## orthorhombic RuNiIr6 (Cmmm), +1.2% (001) biaxial strain
r2SCAN results
remark: doubtful: the average over energy may be far from the value at the Fermi level itself, and can even change the other way
N(E) within ~0.2 eV of EF: 1.098 states/eV per atom

## Ti2HfVN4 (R3m)
PBEsol results
N(E) within ~0.2 eV of EF: 0.490 states/eV per atom

## Sc3Ni4Zn2 (C2/m)
vdW-DF2 results
N(E) within ~0.2 eV of EF: 0.574 states/eV per atom

## orthorhombic WAs (Pnma)
LDA results
N(E) within ~0.2 eV of EF: 0.461 states/eV per atom

## rhombohedral Mo3W4 (R-3m), +2.4% (0001) biaxial strain
r2SCAN results
N(E) within ~0.2 eV of EF: 0.455 states/eV per atom
energy relative to the unstrained structure: 27.11 meV atom⁻¹
mean in-plane normal stress in the tension-positive convention: 11.32 GPa

## tetragonal AgRu8 (I4/mmm)
r2SCAN results
N(E) within ~0.2 eV of EF: 0.852 states/eV per atom

## HfZr3Ni2Ge2Si2 (Cm), -1.5% biaxial strain in the (010) plane
LDA results
remark: doubtful: the average over energy may be far from the value at the Fermi level itself, and can even change the other way
N(E) within ~0.2 eV of EF: 0.552 states/eV per atom

## In4SSe3Te2 (R3m)
vdW-DF-cx results
N(E) within ~0.2 eV of EF: 0.210 states/eV per atom

## Ti2Fe7 (Fmmm)
PBEsol results
N(E) within ~0.2 eV of EF: 1.172 states/eV per atom
spin polarisation near the Fermi level: 5.46 %
largest atomic spin magnetic moment: 1.844 Bohr magnetons

## monoclinic AuCoBa4 (C2/m)
r2SCAN results
remark: doubtful: the average over energy may be far from the value at the Fermi level itself, and can even change the other way
N(E) within ~0.2 eV of EF: 0.666 states/eV per atom

## tetragonal Fe2CoMn (P4/mmm)
PBEsol results
N(E) within ~0.2 eV of EF: 1.140 states/eV per atom
⟨vF⟩: 2.093 10⁵ m/s
spin polarisation near the Fermi level: 6.05 %
largest atomic spin magnetic moment: 2.278 Bohr magnetons
magnetocrystalline anisotropy K per atom (K > 0 for an easy axis): 0.008 meV atom⁻¹
uniaxial magnetocrystalline anisotropy constant Ku (positive for easy axis): 0.126 MJ/m³

## tetragonal NiK2H4 (I4/mmm)
PBEsol results
N(E) within ~0.2 eV of EF: 0.187 states/eV per atom